DFT results

Within PBEsol on rescaled r2SCAN geometries, a free-standing wire, 1.28 nm across and running along [110], of hafnium(III) nitride (space group #225) (one 36-atom Hf₁₈N₁₈ unit per period, alternative magnetic configuration with atomic moments totaling 0.16 μB, the largest 0.24 μB) is found to have an energy per 36-atom cell above the magnetic state with local moments of up to 0.2 μB totaling 0.1 μB of -0.003 eV.